orthorhombic LuSCl (Pmmn) was studied in r2SCAN, where its ρ_calc equals 5.09 g/cm³, its energy above the convex hull of competing phases equals -10 meV atom⁻¹ and its atomisation energy per atom equals 5.30 eV per atom.

rhombohedral TlInP2Se6 (R-3) was studied in r2SCAN+rVV10, where its ρ_calc equals 5.09 g/cm³, its energy above the convex hull of competing phases equals 43 meV atom⁻¹ and its atomisation energy per atom equals 3.16 eV per atom.